DFT results

r2SCAN+rVV10 run on rock-salt HoAs(100)/orthorhombic Ba5Sb4(100) interface (remark: this method failed a lab check: work of separation) finished: interfacial work of separation = 0.817 J m-2
r2SCAN+rVV10 with HSE06 band edges run on I-43d Sc4C3(100) on P21 HfZrO4(001) [ferroelectric hafnia (100)] finished: VBO (Sc4C3 relative to HfZrO4) = 4.07 eV, CBO (Sc4C3 relative to HfZrO4) = -0.676 eV